formula; space group; system; method; result
WAlLuO6; P312; -; LDA; computed smallest direct gap 3.002 eV
ordered Hf0.75Ti0.25Ir; Imm2; (100) in-plane biaxial strain of -1%; optB88-vdW; density of states within about 0.2 eV of the Fermi level 0.697 states/eV per atom